Simulation summary

We ran DFT-HSE06 on the lutetium-lanthanum pair (Lu_Hf–La_Hf) in m-HfO2 (charge -1, spin 1/2, about C1 symmetry, nucleus: O with 1 O at 2.13 Å, 3 Hf at 2.19 to 2.21 Å and 1 Lu at 2.47 Å, 2.13 Å from the atom with the most spin) (remark: this charge is never the stable one) and found that its ¹⁷O A-tensor eigenvalue of smallest magnitude is -6.81 MHz, its ¹⁷O principal hyperfine coupling constant (middle by magnitude) is -7.20 MHz, its ¹⁷O principal hyperfine coupling constant (largest in magnitude) is -201 MHz and its core-polarization contribution to the ¹⁷O isotropic hyperfine coupling constant is 55.4 MHz. When a technetium atom occupying a germanium lattice site (Tc_Ge) in rutile GeO2 (P4_2/mnm, No. 136) (charge +1, spin 1, about C2h symmetry, nucleus: O with 2 Ge at 1.88 to 1.92 Å and 1 Tc at 1.94 Å, 1.94 Å from the atom with the most spin, mean of 2 alike) is calculated with DFT-HSE06 (remark: the ground state is unsure), the ¹⁷O A-tensor eigenvalue of smallest magnitude is 1.08 MHz, the ¹⁷O principal hyperfine coupling constant (middle by magnitude) is 5.95 MHz, the ¹⁷O principal hyperfine coupling constant (largest in magnitude) is -13.3 MHz and the core-polarization contribution to the ¹⁷O isotropic hyperfine coupling constant is 5.19 MHz. When the hafnium-hafnium pair (Hf_Al–Hf_Al) in α-Al2O3 (charge +1, spin 1/2, about D3 symmetry, nucleus: O with 4 Al at 1.87 to 1.98 Å, 3.59 Å from the atom with the most spin, mean of 3 alike) is calculated with DFT-HSE06, the ¹⁷O A-tensor eigenvalue of smallest magnitude is -0.91 MHz, the ¹⁷O principal hyperfine coupling constant (middle by magnitude) is -0.96 MHz, the ¹⁷O principal hyperfine coupling constant (largest in magnitude) is -1.56 MHz and the core-polarization contribution to the ¹⁷O isotropic hyperfine coupling constant is -0.06 MHz. We ran DFT-HSE06 on Ag on Zn's site next to a vacancy of Zn in wurtzite ZnO (P63mc) (charge -2, spin 1/2, about Cs symmetry, nucleus: O with 3 Zn at 1.93 to 1.94 Å and 1 Ag at 2.39 Å, 2.39 Å from the atom with the most spin, mean of 2 alike) and found that its ¹⁷O A-tensor eigenvalue of smallest magnitude is -17.4 MHz, its ¹⁷O principal hyperfine coupling constant (middle by magnitude) is -17.5 MHz, its ¹⁷O principal hyperfine coupling constant (largest in magnitude) is -52.8 MHz and its core-polarization contribution to the ¹⁷O isotropic hyperfine coupling constant is 9.77 MHz.